## monoclinic HfO2(001) film with Ti3AlC(001) top and bottom electrodes, O atom (bonded to 3 Hf at 2.01 to 2.12 Å; 2.9 Å from the defect's centre; 3.4 Å into the monoclinic HfO2(001) from the electrode's outer plane) at N on O's site (1.7 Å into the monoclinic HfO2(001) from the electrode's outer plane) in a stack
PBEsol ΔSCF on r2SCAN geometries results
remark: atoms' shifts narrowly missed their lab check; one small model of the interface; atoms move off their sites; the stack's own moments are left out; the shift's zero is unsure by a few tenths of an eV
ΔEB(O 1s) with respect to the mean EB 3 to 5.5 Å from the metal in monoclinic HfO2(001) without the defect: -0.52 eV
initial-state contribution to the O 1s core-level shift relative to the average line 3 to 5.5 Å from the metal in defect-free monoclinic HfO2(001): -0.38 eV
final-state relaxation contribution to the O 1s binding energy shift relative to the average for atoms 3 to 5.5 Å from the metal in pristine monoclinic HfO2(001): -0.14 eV

## amorphous In-Zn oxide (In:Zn = 1:1), O atom (neighbours Zn at 2.02 Å (which has 5 O), In at 2.17 Å (5 O), In at 2.18 Å (5 O), Zn at 2.29 Å (4 O); 2.66 Å from the defect) at an O vacancy (charge 0; the missing O was bonded to 2 In and 2 Zn; nearest metals In at 1.7 Å, In at 2.0 Å, Zn at 2.1 Å, Zn at 2.5 Å and In at 3.6 Å)
HSE06 ΔSCF on r2SCAN geometries results
remark: not checked against measurements; a learned potential made the glass
O 1s core-level shift (CLS) from the mean O binding energy in the pristine film: -0.06 eV

## monoclinic Ga2O3, defect pair of substitutional indium on the gallium site and hydrogen in an interstitial position, charge +1, on the Ga site with 6 O at 1.94 to 2.07 Å, atom: O with 1 H at 1.00 Å, 2 Ga at 1.93 to 2.12 Å and 1 In at 2.26 Å, 1.0 Å from the defect
HSE06 ΔSCF on r2SCAN geometries results
remark: such values missed their lab check
oxygen 1s core-electron binding energy minus its value at the same site in the defect-free lattice: 2.43 eV
O 1s core-level binding energy shift relative to the average over O sites in the perfect crystal: 2.20 eV

## hydroxylated monoclinic HfO2(001), with 7.6 bridging OH per nm², O atom (bonded to H and C; accepting an H bond from O, donating an H bond to O) of intact adsorbed hexafluoroacetylacetone (enol), coverage 0.95 per nm²
PBEsol ΔSCF on r2SCAN+rVV10 geometries results
remark: not checked against measurements; at best metastable, as a reacted form is lower
core-level O 1s binding-energy shift relative to O bonded to H and C in gaseous Hhfac: -1.87 eV

## a-Al2O3 on a-InGaZn4O7, O atom (bonded to 1 H at 0.97 Å, 1 Ga at 1.88 Å, 1 Zn at 1.96 Å and 1 In at 2.30 Å; bonded to the added H; 4.2 Å into the amorphous InGaZn4O7 from the interface) at C on O's site with added H (charge +7; 2.8 Å into the amorphous InGaZn4O7 from the interface) in a stack
HSE06 ΔSCF results
remark: atoms' shifts narrowly missed their lab check; one small model of the interface; includes a wider rearrangement of the stack; an unsure alignment; atoms move off their sites
ΔEB(O 1s) relative to the same atom in the defect-free system: 3.27 eV

## bare Cu(100), O atom (bonded to H and C) of intact adsorbed HCOOH, coverage 0.99 per nm²
r2SCAN ΔSCF on r2SCAN+rVV10 geometries results
remark: not checked against measurements
O 1s BE shift (adsorbate-free surface WF added, ref. O bound to H and C in HCOOH gas): -2.41 eV
initial-state part of the O 1s shift (relative to O bonded to H and C in gaseous HCOOH, after adding the adsorbate-free surface's work function): 0.89 eV
final-state (screening) part of the O 1s shift (relative to O bonded to H and C in gaseous HCOOH, after adding the adsorbate-free surface's work function): -3.30 eV

## amorphous GaZnO_x (Ga/Zn = 5/1), O atom (neighbours Ga at 1.82 Å (which has 4 O), Ga at 1.85 Å (3 O), Ga at 1.86 Å (5 O); 2.46 Å from the defect) at an O vacancy holding one H (charge -1; as H on metal; the missing O was bonded to 3 Ga; nearest metals Ga at 1.5 Å, Ga at 1.5 Å, Ga at 1.8 Å, Ga at 3.3 Å and Ga at 3.5 Å)
HSE06 ΔSCF on r2SCAN geometries results
remark: not checked against measurements; a learned potential made the glass; metals trap two of the electrons; without the cell's charged background, about 0.2 eV higher per unit of positive charge
O 1s core-level shift (CLS) from the mean O binding energy in the pristine film: -0.09 eV

## amorphous mixed oxide of indium, gallium and zinc in the atomic proportions 1:4:1, O atom (of a hydroxyl; neighbours Ga at 2.00 Å (which has 5 O), Zn at 2.00 Å (4 O), Zn at 2.12 Å (4 O); H at 0.981 Å; 0.98 Å from the defect) at interstitial H (charge -1; as a hydroxyl; nearest metals Zn at 2.4 Å, Ga at 2.5 Å, Zn at 2.6 Å, Ga at 2.6 Å and In at 3.1 Å)
LAK ΔSCF on r2SCAN geometries results
remark: a learned potential made the glass; metals trap two of the electrons, and in HSE06 such forms are almost never as stable as charge +1; includes a lasting rearrangement of the glass; without the cell's charged background, about 0.2 eV higher per unit of positive charge
O 1s core-level shift (CLS) from the mean O binding energy in the pristine film: 1.19 eV

## amorphous mixed oxide of indium, gallium and zinc in the atomic proportions 4:1:1, O atom (neighbours In at 2.09 Å (which has 6 O), In at 2.13 Å (6 O), In at 2.13 Å (6 O); 2.45 Å from the defect) at an O vacancy holding one H (charge -1; as H on metal; the missing O was bonded to 4 In; nearest metals In at 1.6 Å, In at 2.0 Å, In at 2.3 Å, In at 2.7 Å and In at 3.8 Å)
HSE06 ΔSCF on r2SCAN geometries results
remark: not checked against measurements; a learned potential made the glass; it may ionize in a larger cell; metals trap two of the electrons, and in HSE06 such forms are almost never as stable as charge +1; without the cell's charged background, about 0.2 eV higher per unit of positive charge
O 1s core-level shift (CLS) from the mean O binding energy in the pristine film: -0.83 eV

## hydroxyl-covered anatase TiO2(001) with a terminal OH density of 4.7 × 10¹⁴ cm⁻², O atom (in C4H11O3Ti; bonded to C and Ti) of the adsorbed product of the step O-Ti(OEt)3* + H2O → O-Ti(OH)(OEt)2* + EtOH (earlier: Ti(OEt)4 monomer binds at O-H and loses OEt as EtOH), adsorbed at an areal density of 0.78/nm²
PBEsol ΔSCF on r2SCAN+rVV10 geometries results
remark: not checked against measurements; the real surface's full reconstruction is left out; the product may have lower forms
core-level O 1s binding-energy shift (relative to O bonded to C and Ti in gaseous Ti(OEt)4): -0.09 eV

## amorphous HfO2 on monolayer MoS2, O atom (bonded to 5 Hf at 2.13 to 2.79 Å; 2.3 Å from the defect's centre; 6.1 Å into the amorphous HfO2 from the other interface) at an O vacancy (charge +2; 6.1 Å into the amorphous HfO2 from the interface) in a stack
HSE06 ΔSCF on HSE06+D3(BJ) geometries results
remark: atoms' shifts narrowly missed their lab check; one small model of the interface; includes a wider rearrangement of the stack
ΔEB(O 1s) relative to the same atom in the defect-free system: 0.48 eV

## amorphous SiO2 with 4.1 OH per nm², O atom (in C2H5OSb; bonded to C and Sb) of the adsorbed product of the step O-H* + O-Sb(OEt)2* → (O)2Sb(OEt)* + EtOH (earlier: Sb(OEt)3 binds at O-H and loses OEt as EtOH), coverage 0.69 per nm²
r2SCAN ΔSCF on r2SCAN+rVV10 geometries results
remark: not checked against measurements; one small patch, and a learned potential made the glass; the surface is metastable, as it has a lower form; the product may have lower forms; less sure, as electrons probably drifted into a level that the hole pulls down
core-level O 1s binding-energy shift (relative to O bonded to C and Sb in gaseous Sb(OEt)3): 0.07 eV
final-state (screening) part of the O 1s shift (relative to O bonded to C and Sb in gaseous Sb(OEt)3): -0.57 eV

## a-HfO2 on a-SiO2, O atom (bonded to 1 H at 0.96 Å and 3 Hf at 2.21 to 2.62 Å; bonded to the added H; 1.7 Å into the amorphous HfO2 from the interface) at an O vacancy with added H (charge +3; 0.9 Å into the amorphous HfO2 from the interface) in a stack
r2SCAN ΔSCF on HSE06 geometries results
remark: atoms' shifts narrowly missed their lab check; one small model of the interface; includes a wider rearrangement of the stack; atoms move off their sites; the passivant doesn't stay bonded at the defect
ΔEB(O 1s) referenced to the average line position inside the a-HfO2 layer without the defect: 2.08 eV

## amorphous GaZnO_x (Ga/Zn = 2/1), random atom, defect-free
LAK ΔSCF on r2SCAN geometries results
remark: not checked against measurements; a learned potential made the glass
relative O 1s binding energy (O mean in the defect-free film set to zero), mean across the 4 sites with 1 Ga + 3 Zn coordination: 0.01 eV
avg. ΔBE(Zn 2p) (16 sites, vs. mean Zn BE of the defect-free film): -0.06 eV
XPS binding-energy shift of Zn 2p from the zinc average in the defect-free film (lowest value among 16 sites): -0.33 eV
Zn 2p BE shift vs. the defect-free film's Zn mean (highest of 16 sites): 0.47 eV
1-standard-deviation spread of the Zn 2p XPS chemical shift over 16 sites: 0.21 eV

## amorphous InGaO_x (In/Ga = 2/1), O atom (neighbours Ga at 2.11 Å (which has 6 O), In at 2.12 Å (5 O), In at 2.18 Å (5 O), In at 2.31 Å (4 O); 3.44 Å from the defect) at an O vacancy holding one H (charge -1; as H on metal; the missing O was bonded to 2 In and 1 Ga; nearest metals In at 1.6 Å, Ga at 1.8 Å, In at 2.2 Å, In at 3.5 Å and In at 3.5 Å)
HSE06 ΔSCF on r2SCAN geometries results
remark: not checked against measurements; a learned potential made the glass; it may ionize in a larger cell; metals trap two of the electrons, and in HSE06 such forms are almost never as stable as charge +1; without the cell's charged background, about 0.2 eV higher per unit of positive charge
O 1s core-level shift (CLS) from the mean O binding energy in the pristine film: -0.30 eV

## alpha-SnO [P4/nmm, No. 129], defect pair of substitutional fluorine on the oxygen site and an oxygen monovacancy, charge +1, atom: O with 4 Sn at 2.15 to 2.26 Å, 2.7 Å from the defect
PBEsol ΔSCF on r2SCAN geometries results
remark: such values missed their lab check
O 1s core-level binding energy shift from the defect-free crystal: 0.30 eV

## H-terminated Ge(100)-(2×1) (one H per dimer atom), O atom (bonded to 2 Ge of the surface) of reacted RuO4 (split into GeHO3Ru (with GeH from the slab, on Ge) and O (on Ge)), adsorbed at an areal density of 0.78/nm²
r2SCAN ΔSCF on r2SCAN+rVV10 geometries results
remark: not checked against measurements; other products may be lower
chemical shift ΔEb of the oxygen 1s binding energy relative to oxygen bonded to ruthenium in RuO4 vapour: -4.96 eV
O 1s CLS in the initial-state approximation, relative to O bonded to Ru in isolated RuO4 molecules: -3.02 eV
O 1s core-level shift minus its initial-state part, relative to O bonded to Ru in gas-phase RuO4: -1.94 eV

## bare zinc-blende ZnS(110), O atom (bonded to C, and to Zn of the surface) of intact adsorbed acetic acid, adsorbed at an areal density of 0.82/nm²
HSE06 ΔSCF on r2SCAN+rVV10 geometries results
remark: not checked against measurements
chemical shift ΔEb of the oxygen 1s binding energy relative to oxygen bonded to carbon in AcOH vapour: -0.14 eV

## a-Al2O3 on a-SiO2, O atom (bonded to 3 Al at 1.74 to 1.91 Å; 3.6 Å from the defect's centre; 1.5 Å into the amorphous Al2O3 from the interface) at an O vacancy with added 2 F (charge 0; 0.2 Å into the amorphous Al2O3 from the interface) in a stack
PBEsol ΔSCF on HSE06 geometries results
remark: atoms' shifts narrowly missed their lab check; one small model of the interface
ΔEB(O 1s) referenced to the average line position inside the a-Al2O3 layer without the defect: -0.44 eV
initial-state part of ΔEB(O 1s) w.r.t. the mean EB of interior sites in amorphous Al2O3 with the defect absent: -0.49 eV
screening contribution to the O 1s binding-energy shift with respect to the average inside the a-Al2O3 without the defect: 0.05 eV

## amorphous Hf0.5Zr0.5O2 on amorphous SiO2, O atom (bonded to 1 H at 0.96 Å, 1 Si at 1.68 Å and 1 Hf at 2.24 Å; bonded to the added H; 1.6 Å into the amorphous SiO2 from the interface) at interstitial H (charge +1; 2.0 Å into the amorphous SiO2 from the interface) in a stack
HSE06 ΔSCF results
remark: atoms' shifts narrowly missed their lab check; one small model of the interface; not converged with the cell's size
ΔEB(O 1s) relative to the same atom in the defect-free system: 3.62 eV

## a-Al2O3/β-Ga2O3(-201), O atom (bonded to 1 H at 0.97 Å and 3 Ga at 2.04 to 2.17 Å; bonded to the added H; 0.7 Å into the β-Ga2O3 from the interface) at interstitial H (charge +1; 0.1 Å into the amorphous Al2O3 from the interface) in a stack
PBEsol ΔSCF on HSE06 geometries results
remark: atoms' shifts narrowly missed their lab check; one small model of the interface; the glass has partly ordered
ΔEB(O 1s) relative to the same atom in the defect-free system: 2.40 eV
contribution of initial-state effects to the oxygen 1s XPS shift compared with the same atom without the defect: 2.00 eV
final-state term of ΔEB(O 1s) relative to the same atom in the defect-free model: 0.40 eV

## m-ZrO2, defect pair of substitutional chlorine on the oxygen site and a zirconium monovacancy, charge -1, on the O site with 3 Zr at 2.05 to 2.16 Å, atom: O with 1 Cl at 1.67 Å and 2 Zr at 2.17 to 2.36 Å, 1.7 Å from the defect
HSE06 ΔSCF on r2SCAN geometries results
remark: such values missed their lab check
oxygen 1s core-electron binding energy minus its value at the same site in the defect-free lattice: 2.23 eV
O 1s core-level binding energy shift relative to the average over O sites in the perfect crystal: 1.98 eV

## Si4O5N2 on Si(001), added O atom (bonded to 2 Si at 1.58 to 1.78 Å with an angle of 127°; 3.3 Å into the amorphous Si4O5N2 from the interface) at a Si dangling bond (backed by two N and one O) with added O (charge -1; 2.7 Å into the amorphous Si4O5N2 from the interface) in a stack
HSE06 ΔSCF results
remark: atoms' shifts narrowly missed their lab check; one small model of the interface
ΔEB(O 1s) referenced to the average line position inside the a-Si4O5N2 layer without the defect: -2.31 eV

## sapphire (Al2O3), defect pair of substitutional lanthanum on the aluminum site and an aluminum monovacancy, charge -3, atom: O with 2 Al at 1.72 to 1.80 Å and 1 La at 2.06 Å, 2.0 Å from the defect
PBEsol ΔSCF on r2SCAN geometries results
remark: such values missed their lab check
O 1s core-level binding energy shift from the defect-free crystal: -2.51 eV

## amorphous InZnO_x (In/Zn = 1/5), O atom (neighbours Zn at 2.00 Å (which has 5 O), Zn at 2.01 Å (4 O), In at 2.03 Å (4 O), Zn at 2.08 Å (4 O)), melt-quench model no. 6, without defects
LAK ΔSCF on r2SCAN geometries results
remark: not checked against measurements; a learned potential made the glass
O 1s core-level shift (CLS) from the mean O binding energy in the pristine film: 0.09 eV

## amorphous Al2O3 on amorphous InGaZnO4, O atom (bonded to 3 Al at 1.78 to 1.83 Å; 5.3 Å into the amorphous Al2O3 from the interface) in a stack
PBEsol ΔSCF on HSE06 geometries results
remark: atoms' shifts narrowly missed their lab check; one small model of the interface
oxygen 1s binding energy minus its average over the interior of the amorphous Al2O3 layer: 0.06 eV
initial-state contribution to the O 1s core-level shift relative to the mean line inside the amorphous Al2O3: -0.02 eV
total minus initial-state O 1s core-level shift (both relative to the mean line inside the amorphous Al2O3): 0.08 eV

## amorphous Ga-Zn oxide (Ga:Zn = 1:2), O atom (of a hydroxyl; neighbours Zn at 2.00 Å (which has 4 O), Zn at 2.05 Å (4 O), Zn at 2.34 Å (5 O); H at 0.981 Å; 0.98 Å from the defect) at interstitial H (charge +1; as a hydroxyl; nearest metals Zn at 2.3 Å, Zn at 2.4 Å, Ga at 2.6 Å, Zn at 2.7 Å and Zn at 3.1 Å)
r2SCAN ΔSCF results
remark: a learned potential made the glass; includes a lasting rearrangement of the glass; without the cell's charged background, about 0.2 eV higher per unit of positive charge
O 1s core-level shift (CLS) from the mean O binding energy in the pristine film: 1.18 eV

## HfO2 (amorphous) on WS2 (monolayer), O atom (bonded to 2 Hf at 1.93 to 1.96 Å with an angle of 139°; 3.7 Å from the defect's centre; 6.6 Å into the amorphous HfO2 from the other interface) at an O vacancy (charge 0; 6.2 Å into the amorphous HfO2 from the interface) in a stack
HSE06 ΔSCF on HSE06+D3(BJ) geometries results
remark: atoms' shifts narrowly missed their lab check; one small model of the interface
ΔEB(O 1s) relative to the same atom in the defect-free system: -0.10 eV

## HfO2 film on the Ge(001) substrate, O atom (bonded to 1 Ge at 1.75 Å and 1 Hf at 2.10 Å with an angle of 155°; 3.2 Å from the defect's centre; 0.6 Å into the amorphous HfO2 from the interface) at a Ge dangling bond (backed by three Ge) with added F (charge 0; 0.1 Å into the amorphous HfO2 from the interface) in a stack
HSE06 ΔSCF results
remark: atoms' shifts narrowly missed their lab check; one small model of the interface; includes a wider rearrangement of the stack; atoms move off their sites
ΔEB(O 1s) referenced to the average line position inside the a-HfO2 layer without the defect: -0.50 eV

## a-La2O3 on a-HfO2, O atom (bonded to 4 La at 2.25 to 3.14 Å; 6.3 Å from the defect's centre; 4.9 Å into the amorphous La2O3 from the other interface) at an O vacancy (charge +1; spin moment 1 μB; 3.5 Å into the amorphous La2O3 from the interface) in a stack
HSE06 ΔSCF results
remark: atoms' shifts narrowly missed their lab check; one small model of the interface; the mean of any spin-split line
ΔEB(O 1s) relative to the same atom in the defect-free system: 0.09 eV

## SiO2 film on the Si(001) substrate, O atom (bonded to 2 Si at 1.59 to 1.63 Å with an angle of 143°; 3.9 Å from the defect's centre; 0.2 Å into the Si from the interface) at C on Si's site with added H (charge -1; 3.8 Å into the Si from the interface) in a stack
HSE06 ΔSCF results
remark: atoms' shifts narrowly missed their lab check; one small model of the interface
ΔEB(O 1s) relative to the same atom in the defect-free system: -0.66 eV

## amorphous mixed oxide of indium, gallium and zinc in the atomic proportions 1:2:1, O atom (neighbours Ga at 1.91 Å (which has 3 O), In at 2.09 Å (6 O), In at 2.10 Å (6 O); 3.18 Å from the defect) at an O vacancy (charge 0; the missing O was bonded to 1 In and 2 Ga; nearest metals Ga at 1.5 Å, Ga at 1.8 Å, In at 2.9 Å, In at 2.9 Å and Zn at 3.2 Å)
LAK ΔSCF on r2SCAN geometries results
remark: not checked against measurements; a learned potential made the glass
O 1s core-level shift (CLS) from the mean O binding energy in the pristine film: -0.37 eV